{"compound": "NaWO2N", "space_group": "I4cm", "method": "r²SCAN+rVV10", "density [g/cm³]": 7.13, "decomposition energy ΔEd (compound minus competing phases) [meV per atom]": 74, "cohesive energy per atom [eV/atom]": 5.74}